N diffusing outward at the Ru(10-10) surface, 4.3 at./nm² of adsorbed N (3 per simulation cell), weakest-bound atom migrating from the deeper (2.15–4.3 Å) to the shallower (≤ 2.15 Å) subsurface region, most stable site in each, others as surface spectators | rev-vdW-DF2 + harmonic transition-state theory (remark: not checked against measurements) | decadic logarithm of the 200 °C rate coefficient in s⁻¹: -1.5 | decadic logarithm of the 300 °C rate coefficient in s⁻¹: 1.0 | decadic logarithm of the 400 °C rate coefficient in s⁻¹: 2.8